How well do first-principles methods describe CdCl2-type CoCl2 (R-3m)?

Cohesive energy. Calculations give 3.44 eV/atom with r²SCAN and 3.61 eV/atom with r2SCAN+rVV10. In the lab it is 3.42 eV per atom (heats of formation) and 3.47 eV per atom.

Lattice constant a. Calculations give 3.476 Å with vdW-DF3-opt2, 3.583 Å with HSE06, 3.534 Å with r2SCAN+D4, 3.454 Å with vdW-DF-cx, 3.548 Å with r²SCAN, 3.615 Å with LAK, 3.354 Å with LDA, 3.581 Å with PBE0, 3.555 Å with r2SCAN+U+rVV10, 3.485 Å with optB86b-vdW, 3.562 Å with rVV10, 3.551 Å with PBE, 3.572 Å with r2SCAN0 and 3.611 Å with PBE+U. Measurements give 3.553 Å (CdCl2 type), 3.544 Å (CdCl2 type), 3.55 Å and 3.54 Å (CdCl2 type).

Curie-Weiss temperature. Calculations give 28 K with r2SCAN+U+rVV10, 28 K with r2SCAN+U+rVV10 fit to orders, 28 K with r2SCAN+U fit to orders and 51 K with r2SCAN+rVV10 fit to orders. Experiment gives 38.1 K (CdCl2 type, magnetic susceptibility) and 38 K.